Computed values

YNi3Ga2 (P6/mmm) (r2SCAN structure) was studied in r²SCAN + Boltzmann transport with a constant mean free path (remark: not checked against measurements), where its transverse orbital magnetoresistance Δρ/ρ at Bλ = 100 T nm (averaged over three axes) equals 3.3 %, its transverse orbital magnetoresistance Δρ/ρ at Bλ = 1000 T nm (averaged over three axes) equals 91 %, its longitudinal orbital magnetoresistance Δρ/ρ at Bℓ = 100 T nm, averaged over three axes equals 1.7 % and its longitudinal orbital magnetoresistance Δρ/ρ at Bℓ = 1000 T nm, averaged over three axes equals 32 %.
The reaction C5H14NSi* + H2O → SiMe3(NMe2) + OH* at a full inhibitor layer of (dimethylamino)trimethylsilane (bound by SiMe3(NMe2) → SiC5H14N* + ½ H2; 1.8 per nm²) on bare Pt(111) (1.67 nm² cell) was studied in optB88-vdW//r²SCAN+rVV10 (remark: r2SCAN+rVV10 missed its lab check on layers' densities and losses), where its Ea from the adsorbed state equals 1.54 eV, its transition-state energy referenced to the reactants at infinite separation equals 1.18 eV, its ΔEr for forming the adsorbed products from the non-interacting reactants equals 0.44 eV, its ΔE_rxn (separated reactants → separated products) equals 1.56 eV and its E_des of the gaseous product equals 1.12 eV.
W/TiN(100) (single adatom, bare surface) was studied in rev-vdW-DF2 (remark: the same calculation in r2SCAN+rVV10 missed its lab check on metal adatoms), where its energy change on adsorbing an isolated atom on the surface (negative if bound) equals -3.990 eV.
A C atom (bonded to 3 H and Al, and to Ru of the surface; one of 2 alike) of intact adsorbed AlHMe2 on uncovered (0001) face of ruthenium (adsorption density 0.99 nm⁻²) was studied in r²SCAN ΔSCF on r²SCAN+rVV10 geometries (remark: not checked against measurements; at best metastable, as a reacted form is lower), where its core-level C 1s binding-energy shift (relative to C bonded to 3 H and Al in gaseous AlHMe2, after adding the adsorbate-free surface's work function) equals -1.26 eV, its initial-state part of the C 1s shift (relative to C bonded to 3 H and Al in gaseous AlHMe2, after adding the adsorbate-free surface's work function) equals 1.66 eV and its final-state (screening) part of the C 1s shift (relative to C bonded to 3 H and Al in gaseous AlHMe2, after adding the adsorbate-free surface's work function) equals -2.92 eV.